Q: What does GGA-PBEsol give for a (110)-cut slab of V-Mo-Mn compound V₂MoMn (film thickness ~8 Å)?
A: The calculated electronic band gap is 0.00 eV.

Q: What does HSE06 give for the (100) face of calcium platinum gallium silicide (CaPt₂GaSi) (space group P4/nmm) (slab thickness = 4.1 Å)?
A: The work function Φ is 3.75 eV.

Task: estimate the r²SCAN result for strontium nickel silicide (Sr₂NiSi₃) (space group P-62m).
Answer: ΔEf -0.53 eV per atom

Task: estimate the LDA result for the (100) face of strontium ruthenium rhodium silicide (SrRuRhSi₂) (space group I-4m2) (slab thickness = 4.2 Å).
Answer: average DOS within approximately ±0.2 eV of the Fermi level 0.708 states/eV per atom

Q: What does r²SCAN give for the (11-20) face of aluminum tin oxide (AlSnO₃) (space group P-31m) (slab thickness = 5.0 Å)?
A: The ionization energy is 7.12 eV.

Task: estimate the GGA-PBEsol result for a LaO₆PbSb(11-20) slab (space group P312) (slab thickness = 10.9 Å).
Answer: ionization energy 6.87 eV

Task: estimate the GGA-PBEsol result for the Co-Pd-Ni compound Co₂Pd₃Ni₃ (space group Cm).
Answer: length of lattice vector a 10.96 angstrom, b lattice parameter 2.619 angstrom and lattice constant c 8.607 angstrom

Task: estimate the GGA-PBEsol result for a CHf₂N₂Nb(110) slab (space group I4mm) (slab thickness = 11.2 Å).
Answer: work function Φ 2.89 eV

Q: What does HSE06 give for the (110) face of Zr-Nb-Pd compound Zr₄NbPd₃ (space group P4/mmm) (slab thickness = 4.8 Å) (remark: doubtful: it includes the strain energy of another functional's geometry)?
A: The surface energy σ is 1.61 J m⁻².

Task: estimate the r2SCAN+rVV10 result for the point defect Be_O (site 1 of 3) in γ-O₅Ti₃ (1 out of 20).
Answer: average DOS within approximately ±0.4 eV of the Fermi level 0.517 states/eV per atom

Task: estimate the GGA-PBEsol result for the Nb-Co-Ir-Pb compound Nb₂CoIrPb₂ (space group P-4m2).
Answer: average volume per atom 19.2 Å^3/atom

Task: estimate the GGA-PBEsol result for the point defect Li_Ca in calcium ruthenium hydride (Ca₂RuH₆) (space group Fm-3m) (1 out of 8).
Answer: total spin moment per cell 1 μ_B and largest atomic spin magnetic moment 0.142 μ_B

Q: What does optB88-vdW give for the (11-20) face of yttrium carbide (Y₃C) (space group R-3m) (slab thickness = 8.9 Å)?
A: The work function Φ is 3.06 eV.

Task: estimate the r²SCAN result for the (001) face of Au-Cu-Al compound Au₆CuAl₂ (space group Fmmm) (slab thickness = 12.4 Å).
Answer: work function Φ 4.82 eV

Task: estimate the HSE06 result for the point defect P_Te (next to 3 Sc) in GeSb₂Sc₂Te₇ (space group P-3m1) (1 out of 21) (remark: doubtful: it includes the strain energy of another functional's geometry).
Answer: substitutional energy 1.53 eV

Task: estimate the BEEF-vdW result for RhPdO2 (space group R-3m).
Answer: average DOS within approximately ±0.4 eV of the Fermi level 0.279 states/eV per atom

Task: estimate the r2SCAN+rVV10 result for zirconium iron nitride (Zr₃FeN) (space group Cmcm).
Answer: average volume per atom 15.9 Å^3/atom

Task: estimate the HSE12 result for an AgBO₂(001) slab (space group C2/c) (slab thickness = 5.7 Å).
Answer: calculated electronic band gap 4.48 eV

Q: What does r2SCAN+SOC give for the (100) face of Pd-Ag compound PdAg₅ (space group Cmmm) (slab thickness = 8.1 Å)?
A: The work function Φ is 4.36 eV.

Q: What does BEEF-vdW give for the point defect F_C (next to 6 Zr) in ordered Hf₀.₅Zr₁.₅AlC (space group P3m1) (1 out of 8) (remark: doubtful: it includes the strain energy of another functional's geometry)?
A: The substitutional energy is -1.36 eV.

Task: estimate the SevenNet-0 (machine-learned potential) result for a neutral Al vacancy (next to 6 Al, 4 Co, 2 Ni and 2 Ru) in Ru2Co3NiAl6 (space group Pmmm) (24-atom cell, from the pure elements).
Answer: energy of formation 3.38 eV

Task: estimate the r²SCAN result for the point defect Cl_Se (site 5 of 5) in SSeZr (space group P3m1) (1 out of 15) (remark: doubtful: the moment doesn't fit the electron count, so bands are partly filled on this k-mesh).
Answer: total spin moment per cell 0.609 μ_B and largest atomic spin magnetic moment 0.104 μ_B

Q: What does B3LYP give for scandium silver titanium sulfide (ScAgTiS₄) (space group Imma)?
A: The calculated largest gap near EF is 1.169 eV and the calculated E_gap (HOMO-LUMO) is 1.169 eV.

Task: estimate the r²SCAN result for the (100) face of V-W-Mo compound V₃W₃Mo₂ (space group Immm) (slab thickness = 4.6 Å).
Answer: work function Φ 4.21 eV

Task: estimate the PET-OMat-S (machine-learned potential) result for the point defect Al_Pd in B2 InPd (1 out of 16).
Answer: substitutional energy 1.50 eV

Q: What does SevenNet-l3i5 (machine-learned potential) give for ordered ScZr₀.₅Ti₁.₅MnP₂ (space group Cm)?
A: The B0 is 125 GPa.

Task: estimate the GGA-PBEsol result for the Fe-Pt-Pd compound Fe₂PtPd (space group P4/mmm).
Answer: total magnetic moment per atom 1.61 μ_B/atom

Task: estimate the HSE06 result for the neutral point defect V_Ga in ordered NaGaS₀.₅Se₁.₅ (space group C2) (calculated in a cell of 48 atoms).
Answer: calculated largest gap near EF 1.821 eV, total spin moment per cell 1 μ_B and largest atomic spin magnetic moment 0.329 μ_B

Task: estimate the HSE06 result for a neutral O vacancy (4-fold site) in Hg2Sb2O7 (space group Fd-3m) (44-atom cell, from the pure elements).
Answer: energy of formation 1.82 eV

Q: What does GGA-PBEsol give for the (110) surface of CuSnSb (space group F-43m) (4.6 Å film)?
A: The work function Φ is 4.43 eV.

Task: estimate the GGA-PBEsol result for a BiO₈SbY₂(010) slab (space group Cmmm) (slab thickness = 10.8 Å).
Answer: ionization energy 6.86 eV

Q: What does r2SCAN+D3(BJ)-ATM give for Sn5S8Se2 (space group C2/m)?
A: The hole effective mass (harmonic mean over directions) is 0.628 m_e.